Calculated properties

PtAu3 (space group P-6m2), (11-20) surface, 4.2 Å film | DFT-HSE06 | theoretical band gap 0.0 eV
VNa2KSe4 (space group I-42m), (100) slab, film 11.2 angstroms in thickness | LAK (remark: doubtful: it includes the strain energy of another functional's geometry) | surface energy 0.3 J/m²